Simulation summary

compound, case, theory, remark, result
hydroxyl-terminated α-Al₂O₃(0001) at a bridging OH coverage of 15.3 nm⁻², "Cl atom (bonded to Zn; accepting an H bond from O; one of 2 alike) of intact adsorbed ZnCl2, coverage 0.73 per nm²", r2SCAN ΔSCF on r2SCAN+rVV10 geometries, not checked against measurements, core-level Cl 2p3/2 binding-energy shift (relative to Cl bonded to Zn in gaseous ZnCl2) -3.60 eV; initial-state part of the Cl 2p3/2 shift (relative to Cl bonded to Zn in gaseous ZnCl2) -2.55 eV; final-state (screening) part of the Cl 2p3/2 shift (relative to Cl bonded to Zn in gaseous ZnCl2) -1.05 eV
amorphous HfO2 with 6.7 OH per nm², "Cl atom (bonded to Hf of the surface) of reacted SiCl4 (split into Cl3Si (on O) and Cl (on Hf)), coverage 0.84 per nm²", PBEsol ΔSCF on r2SCAN+rVV10 geometries, "not checked against measurements; one small patch, and a learned potential made the glass; other products may be lower", core-level Cl 2p3/2 binding-energy shift (relative to Cl bonded to Si in gaseous SiCl4) -4.47 eV
pristine Mo(110), "Cl atom (bonded to 3 Mo of the surface; one of 3 alike) of reacted Si(nPr)Cl3 (split into C3H7Si (on Mo) and 3 × Cl (on Mo)), coverage 0.89 per nm²", r2SCAN ΔSCF on r2SCAN+rVV10 geometries, not checked against measurements; other products may be lower, "core-level Cl 2p3/2 binding-energy shift (relative to Cl bonded to Si in gaseous Si(nPr)Cl3, after adding the adsorbate-free surface's work function) -2.26 eV; initial-state part of the Cl 2p3/2 shift (relative to Cl bonded to Si in gaseous Si(nPr)Cl3, after adding the adsorbate-free surface's work function) 0.89 eV; final-state (screening) part of the Cl 2p3/2 shift (relative to Cl bonded to Si in gaseous Si(nPr)Cl3, after adding the adsorbate-free surface's work function) -3.15 eV"
(101) surface of α-cristobalite SiO₂ with a single-silanol density of 4.9 nm⁻², "Cl atom (in Cl4Mo; bonded to Mo; one of 2 alike) of the adsorbed product of the step O-H* + MoCl5 → O-MoCl4* + HCl, coverage 0.61 per nm²", PBEsol ΔSCF on r2SCAN+rVV10 geometries, not checked against measurements; the product may have lower forms, core-level Cl 2p3/2 binding-energy shift (relative to Cl bonded to H in gaseous HCl) -2.02 eV
"bare Si(100), with buckled dimers (p(2×2))", "Cl atom (bonded to Si, and to Si of the surface) of intact adsorbed Si2Cl6, coverage 0.85 per nm²", r2SCAN ΔSCF on r2SCAN+rVV10 geometries, "not checked against measurements; at best metastable, as a reacted form is lower", core-level Cl 2p3/2 binding-energy shift (relative to Cl bonded to Si in gaseous Si2Cl6) -1.38 eV; initial-state part of the Cl 2p3/2 shift (relative to Cl bonded to Si in gaseous Si2Cl6) 0.93 eV; final-state (screening) part of the Cl 2p3/2 shift (relative to Cl bonded to Si in gaseous Si2Cl6) -2.31 eV
pristine Ru(0001), "Cl atom (bonded to B, and to Ru of the surface; one of 3 alike) of intact adsorbed BCl3, coverage 0.99 per nm²", PBEsol ΔSCF on r2SCAN+rVV10 geometries, "not checked against measurements; at best metastable, as a reacted form is lower", "core-level Cl 2p3/2 binding-energy shift (relative to Cl bonded to B in gaseous BCl3, after adding the adsorbate-free surface's work function) -2.39 eV"
clean amorphous InGaZnO₄, "Cl atom (bonded to Ti, and to In of the surface) of intact adsorbed TiCl4, coverage 0.86 per nm²", r2SCAN ΔSCF on r2SCAN+rVV10 geometries, "not checked against measurements; one small patch, and a learned potential made the glass", core-level Cl 2p3/2 binding-energy shift (relative to Cl bonded to Ti in gaseous TiCl4) -1.30 eV; initial-state part of the Cl 2p3/2 shift (relative to Cl bonded to Ti in gaseous TiCl4) -0.06 eV; final-state (screening) part of the Cl 2p3/2 shift (relative to Cl bonded to Ti in gaseous TiCl4) -1.24 eV
pristine Ir(111), "Cl atom (bonded to 3 Ir of the surface) of reacted SiCl4 (split into Cl3Si (on Ir) and Cl (on Ir)), coverage 0.98 per nm²", r2SCAN ΔSCF on r2SCAN+rVV10 geometries, not checked against measurements; other products may be lower, "core-level Cl 2p3/2 binding-energy shift (relative to Cl bonded to Si in gaseous SiCl4, after adding the adsorbate-free surface's work function) -2.40 eV; initial-state part of the Cl 2p3/2 shift (relative to Cl bonded to Si in gaseous SiCl4, after adding the adsorbate-free surface's work function) 1.31 eV; final-state (screening) part of the Cl 2p3/2 shift (relative to Cl bonded to Si in gaseous SiCl4, after adding the adsorbate-free surface's work function) -3.71 eV"